First-principles data

CsLiCdF6 (P312, trigonal); PBEsol+D3(BJ); atomic volume: 17.2 Å³/atom
Cs2PbZn2S4 (C2/m, monoclinic); r2SCAN; atomic volume: 27.9 Å³/atom
Mg2Ga2O5 (R3m); MACE-MPA-0+D3(BJ) (machine-learned potential); atomic volume: 11.1 Å³/atom
InGa4P2As3 (R3m, rhombohedral), -2.4% isotropic strain within the (0001) plane; r2SCAN; atomic volume: 22.0 Å³/atom